DFT-PBEsol predicts that TiSn₂C₃ (P6₃mc, hexagonal) has a heat of formation of 0.5 eV per atom. hybrid DFT (HSE06) predicts that HfZrNi4 (F-43m) (remark: doubtful: it includes the strain energy of another functional's geometry) has a heat of formation of -0.3 eV per atom. DFT (r2SCAN) gives Sr₃Au₂Mg₂P₄ (P3̄m1, trigonal) a heat of formation of -1.1 eV per atom. DFT (LDA) predicts that In2NbVO8 (P2) has a heat of formation of -2.5 eV per atom. DFT-PBEsol predicts that Hf3ZrS8 (P2/m) has a heat of formation of -1.5 eV per atom. DFT (r2SCAN) predicts that MgHgS2 (Pmn21) has a heat of formation of -0.9 eV per atom. optB88-vdW gives BaMgAsBr (P4/nmm, tetragonal) a heat of formation of -1.6 eV per atom. DFT (LDA) gives CuAg₃Ge₂S₄Te₂ (P1, triclinic) (remark: doubtful: it includes the strain energy of another functional's geometry) a heat of formation of -0.2 eV per atom.